Calculations on Pd8InGa2 (Immm) with PET-OMAD-S (machine-learned potential) yield an arithmetic mean of the Voigt and Reuss shear moduli of 50.45 GPa, an E_Hill of 136.8 GPa, a VRH Poisson's ratio of 0.356, a longitudinal acoustic velocity (polycrystalline average) of 4.541 km s⁻¹, a vt (polycrystal) of 2.146 km s⁻¹ and a Debye temperature from elastic constants of 290.0 K.
Calculations on the BaCu8P4(100) surface (P-1) (t_film = 5.0 Å) with LDA (remark: doubtful) yield an E_vac − EF of 4.86 eV.